{"compound": "surface reaction CH3NC(CH3)O(ads) + O(ads) → CH3C(O)NCH2(ads) + OH(ads) on Ru(0001)", "method": "rev-vdW-DF2", "remark": "not checked against measurements", "reaction energy (each species adsorbed separately) [eV]": 0.40}
{"compound": "alpha-quartz silica", "system": "nitrogen at the oxygen position neighboring gallium at the silicon position (NO–GaSi), charge -1, C1 symmetry, local vibrational mode: the only one, mainly a stretch of Si-N, in a phonon gap", "method": "r2SCAN", "remark": "its lab check passed, but had no case like this", "harmonic wavenumber [cm-1]": 991, "harmonic wavenumber (¹⁵N in place of ¹⁴N at the defect's N) [cm-1]": 970, "harmonic wavenumber (³⁰Si in place of ²⁸Si at a Si 1.69 Å from the defect's N) [cm-1]": 983}
{"compound": "indium phosphide", "system": "cadmium at the indium position (CdIn)", "method": "HSE06", "remark": "not checked against measurements", "highest stable charge [e]": 0.00, "lowest stable charge [e]": -1}
{"compound": "low-density amorphous InGaZnO4 (5.53 g/cm³)", "system": "O atom (bonded to 1 Ga and 3 Zn; 2.94 Å from the defect) at interstitial H (charge -1; as a hydroxyl; nearest metals Ga at 2.4 Å, Zn at 2.5 Å, Zn at 2.5 Å, Zn at 2.9 Å and Ga at 3.1 Å)", "method": "HSE06 on r²SCAN geometries", "remark": "such values missed their lab check; a learned potential made the glass; it may ionize in a larger cell; metals trap two of the electrons, and in HSE06 such forms are almost never as stable as charge +1; includes a lasting rearrangement of the glass; the sign means little, as η is near 1", "quadrupole coupling C_Q of ¹⁷O [MHz]": -3.09}
{"compound": "adsorbate-free Si(100) with buckled Si-Si dimers in a p(2×2) arrangement", "system": "surface Si atom (bonded to 3 Si, and to S of the adsorbate; 0.3 Å below the adsorbate-free surface's top heavy atom) beside reacted EtSH (split into C2H5S (on Si) and H (on Si)), coverage 0.85 per nm²", "method": "PBEsol ΔSCF on r²SCAN+rVV10 geometries", "remark": "its lab check passed, but had no case like this; other products may be lower", "core-level Si 2p3/2 binding energy (from the vacuum level of the adsorbate-free surface, calibrated to one measured line) [eV]": 104.90, "core-level Si 2p3/2 binding-energy shift (relative to the substrate's own line) [eV]": 0.56}
{"compound": "bare (110) face of molybdenum", "system": "reaction GaMe3 → GaMe2* + Me* (GaMe3 = trimethylgallium), 1.12 nm² cell", "method": "rev-vdW-DF2//r²SCAN+rVV10", "remark": "not checked against measurements", "reaction energy (from the separated reactants to the adsorbed products) [eV]": -2.57}
{"compound": "amorphous In-Ga-Zn oxide (In:Ga:Zn = 3:2:1)", "system": "O atom (bonded to 3 In and 1 Ga at 1.85 to 2.46 Å), defect-free, quenched sample 1", "method": "HSE06 on r²SCAN geometries", "remark": "such values missed their lab check; a learned potential made the glass", "quadrupole coupling C_Q of ¹⁷O [MHz]": 3.34}
{"compound": "the reaction HN(CH3)2* → CH3NHCH2* + H* on Ir(111)", "method": "RPBE//rev-vdW-DF2", "remark": "not checked against measurements", "reaction energy (each species adsorbed separately) [eV]": -0.12}